DFT results

Mg3CdTe4 (space group P-43m), substitutional Bi impurity at the Cd site, ordered alloy
functional: DD-RSH-CAM
nearest-neighbour Bi–Te distance, charge state -1: 3.03 angstrom
off-center displacement of Bi (charge state -1): 1.05 angstrom